Ag3Li (space group Pm-3m) / HSE06 (remark: doubtful) / N(E) within ~0.2 eV of EF: 0.299 states/eV per atom / mean Fermi speed: 10.87 10⁵ m/s
NiBaPF (space group P4/nmm), +1.6% biaxial strain in the (001) plane, other dimensions held / HISS / N(E) within ~0.2 eV of EF: 0.264 states/eV per atom
Heusler ScCu2In (space group Fm-3m) / MS-PBEl / N(E) within ~0.2 eV of EF: 0.359 states/eV per atom / mean Fermi speed: 6.281 10⁵ m/s
Zn2Pt3W (space group P4/mmm) / HSEsol / N(E) within ~0.2 eV of EF: 0.335 states/eV per atom / G_VRH: 103.4 GPa / modulus of elasticity (Hill average): 269.8 GPa / C11: 451.0 GPa / C12: 69.74 GPa / C13: 180.1 GPa
ordered Ba0.5Ca0.5N2 (space group C2), -1% biaxial strain in the (001) plane / WC / N(E) within ~0.2 eV of EF: 0.464 states/eV per atom
PtAg2Cu3 (space group P2/m) / BLYP / N(E) within ~0.2 eV of EF: 0.318 states/eV per atom
HfZr2N (space group Immm) / HSE06 / N(E) within ~0.2 eV of EF: 0.374 states/eV per atom / mean Fermi speed: 4.883 10⁵ m/s / G_VRH: 64.53 GPa / modulus of elasticity (Hill average): 169.5 GPa / Poisson's ratio (Hill): 0.314 / polycrystalline longitudinal elastic wave velocity vl: 5.243 km s⁻¹
PbSn2Si (space group C2), on the lattice of Sn2GeSi / MS0 / N(E) within ~0.2 eV of EF: 0.019 states/eV per atom